compound, space group, method, largest long-lived d-shell local moment in the paramagnetic state [μB], largest unscreened (instantaneous) d-shell local moment [μB], effective mass enhancement
ordered Ta₀.₅Nb₀.₅N, Pmm2, PBEsol+DMFT, 0.052, 1.569, 1.040